Relaxed structures from a DFT study of the reaction MoCp(CO)2(NO)* + H* → Mo(CO)2(NO)* + CpH* on Mo(321) precovered with 10.8 H per nm²

They can include metastable forms and reference structures, such as a clean host or a free molecule. Learned potentials proposed many of the starting structures, and made any amorphous part.

A slab (H18Mo99), relaxed in rev-vdW-DF2 with the first 45 atoms held:
117
Lattice="13.6343 0 0 -5.9991 12.2436 0 0 0 25" pbc="T T F"
Mo 0 0 6
Mo 2.363 1.36 6
Mo 4.727 2.721 6
Mo 7.09 4.081 6
Mo 9.453 5.442 6
Mo -1.818 6.802 6
Mo 0.545 8.162 6
Mo 2.909 9.523 6
Mo 5.272 10.883 6
Mo 9.271 0.291 6.841
Mo 11.635 1.652 6.841
Mo 0.364 3.012 6.841
Mo 2.727 4.373 6.841
Mo 5.09 5.733 6.841
Mo 7.453 7.093 6.841
Mo -3.818 8.454 6.841
Mo -1.454 9.814 6.841
Mo 0.909 11.175 6.841
Mo 4.908 0.583 7.683
Mo 7.272 1.943 7.683
Mo 9.635 3.304 7.683
Mo -1.636 4.664 7.683
Mo 0.727 6.025 7.683
Mo 3.09 7.385 7.683
Mo 5.454 8.745 7.683
Mo 7.817 10.106 7.683
Mo -3.454 11.466 7.683
Mo 0.545 0.875 8.525
Mo 2.909 2.235 8.525
Mo 5.272 3.595 8.525
Mo 7.635 4.956 8.525
Mo 9.998 6.316 8.525
Mo -1.272 7.677 8.525
Mo 1.091 9.037 8.525
Mo 3.454 10.397 8.525
Mo 5.817 11.758 8.525
Mo 9.817 1.166 9.366
Mo 12.18 2.526 9.366
Mo 0.909 3.887 9.366
Mo 3.272 5.247 9.366
Mo 5.636 6.608 9.366
Mo 7.999 7.968 9.366
Mo -3.272 9.328 9.366
Mo -0.909 10.689 9.366
Mo 1.454 12.049 9.366
Mo 3.09 0.123 10.21
Mo 5.465 1.484 10.227
Mo 7.815 2.839 10.232
Mo 10.179 4.193 10.227
Mo -1.088 5.553 10.219
Mo 1.28 6.918 10.216
Mo 3.641 8.271 10.219
Mo 5.996 9.633 10.217
Mo -5.279 10.998 10.209
Mo 12.38 0.416 11.05
Mo 1.105 1.781 11.045
Mo 3.48 3.143 11.07
Mo 5.847 4.5 11.068
Mo 8.203 5.857 11.068
Mo -3.064 7.227 11.065
Mo -0.7 8.586 11.056
Mo 1.666 9.941 11.064
Mo 4.027 11.289 11.056
Mo 8.011 0.705 11.919
Mo 10.367 2.046 11.868
Mo -0.893 3.405 11.881
Mo 1.45 4.779 11.881
Mo 3.834 6.143 11.908
Mo 6.208 7.508 11.91
Mo 8.563 8.867 11.892
Mo -2.73 10.23 11.888
Mo -0.37 11.581 11.903
Mo 3.64 0.949 12.745
Mo -4.711 11.886 12.744
Mo 5.991 2.331 12.797
Mo 8.399 3.684 12.799
Mo 10.781 5.028 12.769
Mo -0.507 6.383 12.767
Mo 1.84 7.768 12.768
Mo 4.216 9.133 12.804
Mo 6.61 10.51 12.767
Mo 12.923 1.273 13.468
Mo 1.584 2.616 13.489
Mo 3.925 3.997 13.498
Mo 8.761 6.686 13.531
Mo -2.538 8.048 13.491
Mo -0.203 9.401 13.544
Mo 2.175 10.77 13.52
Mo 4.599 12.154 13.49
Mo 6.325 5.362 13.55
Mo -4.543 9.656 14.214
Mo -2.251 11.038 14.236
Mo 6.139 0.058 14.27
Mo 8.545 1.44 14.319
Mo 10.96 2.846 14.299
H 5.642 3.681 14.286
Mo -0.389 4.222 14.337
H 8.048 5.031 14.298
Mo 1.982 5.585 14.341
H 10.462 6.305 14.305
Mo 4.3 6.904 14.292
H -0.841 7.671 14.306
Mo 6.727 8.269 14.279
H 1.519 9.021 14.297
H 3.909 10.497 14.261
H 6.675 1.858 14.646
H 9.059 3.199 14.736
H 4.874 8.709 14.675
H 2.609 3.67 14.847
H 10.268 1.111 15.091
H 6.013 6.584 15.136
H 8.418 7.998 15.111
H -0.571 10.687 15.145
H 1.856 12.002 15.114
H -1.633 3.686 15.649
H 0.672 5.155 15.632
H 3.057 6.47 15.633
